crystal	symmetry	system	theory	result
BaCoS2O8	R-3	neutral Ba vacancy, 48-atom cell	DFT-PBEsol	theoretical E_LUMO − E_HOMO 0.000 eV
HfAuAg	-	thin film exposing the (110) face, ≈8 Å thick, Ag → Hg substitution at the outermost Ag sites	DFT-PBEsol	mean density of states in a window of roughly ±0.2 eV centred on EF 0.669 states/eV per atom